{"compound": "CoGe₂", "space_group": "Pnnm", "method": "r2SCAN+rVV10", "remark": "doubtful: it includes the strain energy of another functional's geometry", "formation energy [eV/atom]": 0.04}
{"compound": "Cu₃S₂", "space_group": "R32", "method": "r²SCAN", "density [g/cm³]": 5.595, "mean distance to the nearest neighbour [Å]": 2.312, "lattice constant a [Å]": 5.923, "lattice constant c [Å]": 7.465, "mean distance from the Cu site to its 8 nearest neighbours [Å]": 2.498}
{"compound": "YKO₂", "space_group": "P6₃/mmc", "method": "r²SCAN", "density [g/cm³]": 4.147, "mean distance to the nearest neighbour [Å]": 2.425, "lattice constant a [Å]": 3.451, "lattice constant c [Å]": 12.42, "mean distance from the Y site to its 6 nearest neighbours [Å]": 2.303}
{"compound": "MgSm2Y", "space_group": "P4mm", "method": "LDA (VWN)", "magnetic moment [μB/atom]": 3.22}
{"compound": "BaLaIr2Ge2", "space_group": "P4mm", "method": "vdW-DF-C09", "volume [Å³/atom]": 22.8}
{"compound": "hcp In", "space_group": "P63/mmc", "method": "mBEEF", "density of states within about 0.4 eV of the Fermi level [states/eV per atom]": 0.453}
{"compound": "Ru₃LaB₂", "space_group": "P6/mmm", "method": "GAM", "computed band gap [eV]": 0.00}
{"compound": "Pt₅Mn", "space_group": "Cmmm", "system": "-2% biaxial strain parallel to (010)", "method": "r²SCAN", "remark": "without LO-TO splitting", "highest zone-center phonon [cm-1]": 222}